First-principles data

compound  system  theory  remark  molecular adsorption energy (negative if bound) [eV]
methylated amorphous SiO2 (a model of SiOCH), with 2.8 Si-CH3 and 1.4 OH per nm²  CF3COOH adsorbed, 1.45 nm² cell  HSE06-D3(BJ)//r2SCAN+rVV10  not checked against measurements; one patch of a glass that a learned potential made; the slab may have a lower form  -0.80